First-principles data

r2SCAN+U run on RhCoZnO₄ [Imma] finished: zinc 3d occupation number per atom = 9.9, occupied Zn 3d band center relative to the valence band maximum = -6.07 eV, cobalt 3d occupation number per atom = 7.2, occupied Co 3d band center relative to the valence band maximum = -3.15 eV, rhodium 4d occupation number per atom = 7.3, occupied Rh 4d band center relative to the valence band maximum = -2.35 eV